Calculated properties

DFT (LDA) gives tetragonal Ti5Mo4Fe [P4/mmm] a density of states within about 0.2 eV of the Fermi level of 1.355 states/eV per atom.
DFT (PBEsol) predicts that tetragonal TaO2 [I41/amd] has a density of states within about 0.2 eV of the Fermi level of 0.223 states/eV per atom and an energy relative to the rutile structure of 2.07 meV/atom.
DFT (r2SCAN) gives orthorhombic SrFe2Ga5 [Immm] a density of states within about 0.2 eV of the Fermi level of 0.520 states/eV per atom, a spin polarisation near the Fermi level of -49.21 % and a largest spin moment on one atom of 2.334 μB.
r²SCAN+rVV10+SOC predicts that monoclinic Y2Cr2C3 [C2/m] (-2% (001) biaxial strain) has a density of states within about 0.2 eV of the Fermi level of 0.578 states/eV per atom.
DFT (r2SCAN) gives tetragonal Ta4Pt5Pd [P4/mmm] ([100] axis strained uniaxially by +4.5%) a density of states within about 0.2 eV of the Fermi level of 0.705 states/eV per atom and a uniaxial stress, positive in tension of 9.401 GPa.
hybrid DFT (HSE06) gives hexagonal Ni2SnSb [P-6m2] (+2.25% (11-20) biaxial strain) a density of states within about 0.2 eV of the Fermi level of 0.339 states/eV per atom and a mean Fermi velocity of 9.390 10⁵ m/s.
DFT (r2SCAN) gives KHg4Bi3 [P4/mmm] (-3% biaxial strain in the (001) plane) (remark: doubtful) a density of states within about 0.2 eV of the Fermi level of 0.406 states/eV per atom.
hybrid DFT (HSE06) predicts that Zr3Ni [Pm-3n] has a density of states within about 0.2 eV of the Fermi level of 0.847 states/eV per atom.
PBEsol+SOC gives orthorhombic LaCoO3 [Imma] a density of states within about 0.2 eV of the Fermi level of 0.721 states/eV per atom, a largest spin moment on one atom of 0.926 μB and a largest orbital moment on one atom, in size of 0.082 μB.
optB88-vdW+SOC predicts that orthorhombic CeSn [Cmcm] (constrained to the CeGa lattice) has a density of states within about 0.2 eV of the Fermi level of 3.408 states/eV per atom, a largest spin moment on one atom of 0.501 μB and a largest orbital moment on one atom, in size of 0.466 μB.
optB88-vdW gives monoclinic Ti3S4Te2 [C2/m] a density of states within about 0.2 eV of the Fermi level of 0.279 states/eV per atom.
hybrid DFT (HSE06) predicts that tetragonal ZrNbSi2P2 [P4mm] has a density of states within about 0.2 eV of the Fermi level of 0.172 states/eV per atom.
hybrid DFT (HSE06) gives hexagonal Mn3Ir [P63/mmc] (pressurized to 2 GPa) a density of states within about 0.2 eV of the Fermi level of 0.874 states/eV per atom.
AM05 predicts that monoclinic BaAs3 [C2/m] ([001] axis strained uniaxially by -1%) has a density of states within about 0.2 eV of the Fermi level of 0.105 states/eV per atom, an energy relative to the unstrained cell of 0.427 meV/atom and a uniaxial stress, positive in tension of -0.513 GPa.
r²SCAN+D3(BJ) gives monoclinic VPt2SSe5 [Cm] a density of states within about 0.2 eV of the Fermi level of 0.168 states/eV per atom, a spin polarisation near the Fermi level of 65.65 % and a largest spin moment on one atom of 1.379 μB.
r²SCAN+D3(BJ) gives rhombohedral TiSnTaS6 [R3] (+1.6% (0001) biaxial strain) a density of states within about 0.2 eV of the Fermi level of 0.204 states/eV per atom, an energy relative to the unstrained cell of 5.277 meV/atom and a mean in-plane stress, positive in tension of 2.453 GPa.
hybrid DFT (HSE06) predicts that tetragonal Ru2Al3 [I4/mmm] (pressurized to 2.5 GPa) has a density of states within about 0.2 eV of the Fermi level of 0.184 states/eV per atom.
hybrid DFT (HSE06) gives hexagonal Hf6CuTeSe [P-6] a density of states within about 0.2 eV of the Fermi level of 0.369 states/eV per atom.
MS-PBEl gives tetragonal KCu4S3 [P4/mmm] a density of states within about 0.2 eV of the Fermi level of 0.497 states/eV per atom.
hybrid DFT (HSE06) gives orthorhombic HfBi2Sb [Cmc21] a density of states within about 0.2 eV of the Fermi level of 0.458 states/eV per atom.
DFT (PBEsol) predicts that monoclinic LaYAg3Zn [Cm] ((100)-plane biaxial strain: +2%, cell clamped out of plane) has a density of states within about 0.2 eV of the Fermi level of 0.727 states/eV per atom, an energy relative to the unstrained cell of 7.499 meV/atom and a mean in-plane stress, positive in tension of 2.888 GPa.
DFT (PBEsol) gives hexagonal PtCu6In [P-6m2] a density of states within about 0.2 eV of the Fermi level of 0.341 states/eV per atom.
r²SCAN+D3(BJ) gives trigonal W2VS5Te [P3m1] (constrained to the W2ZrS5Te lattice) a density of states within about 0.2 eV of the Fermi level of 0.098 states/eV per atom, a spin polarisation near the Fermi level of 60.65 %, a shear modulus (Hill average) of 29.89 GPa, a Young's modulus (Hill average) of 70.66 GPa, an elastic constant C11 of 161.4 GPa and an elastic constant C12 of 33.81 GPa.
hybrid DFT (HSE06) gives tetragonal CrPt4NiP [P4/mmm] a density of states within about 0.2 eV of the Fermi level of 0.376 states/eV per atom, a spin polarisation near the Fermi level of 38.91 % and a largest spin moment on one atom of 3.451 μB.